[r²SCAN] cubic rubidium telluride: volumetric mass density = 3.17 g/cc, ΔE vs. competing phases = -168 meV/atom, atomisation energy per atom = 2.46 eV/atom [observed: Rb2Te (phase not stated): density = 3.62 g/cm³ (pycnometric)]